Calculated properties

With r²SCAN+rVV10 with HSE06 band edges, we obtain for a vertical BiITe/In2Se3-oct heterostructure of monolayers (remark: this method failed a lab check: barrier for holes) a valence band offset ΔEv (positive if lower in the top layer) of -0.989 eV.

Calculations on the Cs2PtCl6(100)/Ca4Bi2O(001) interface with r²SCAN+rVV10 with HSE06 band edges yield a valence band offset ΔEv (positive if lower in the substrate) of -3.28 eV and a conduction band offset ΔEc (positive if lower in the substrate) of -1.05 eV.